Task: estimate the r2SCAN+rVV10 result for bilayer InSb₂S₄Cl.
Answer: work of separation W_sep 0.402 J/m^2, ks 17.9 GPa/nm and gap between the layers' outermost nuclei 1.75 angstrom

Task: estimate the r2SCAN+rVV10 with HSE06 band edges result for Ba₂ZnO₃(001) on top of tetragonal PbTiO₃(100).
Answer: barrier height for holes going from Ba₂ZnO₃ to PbTiO₃ -0.861 eV and barrier height for electrons going from PbTiO₃ to Ba₂ZnO₃ 0.751 eV